With DFT (r2SCAN), we obtain for silver (+3% biaxial strain in (111), no Poisson relaxation) an electron-phonon resistivity at 300 K of 2.4 micro-ohm cm. Measurements on unstrained Ag (fcc, Fm-3m) find a resistivity of 1.6 μΩ cm (293 K).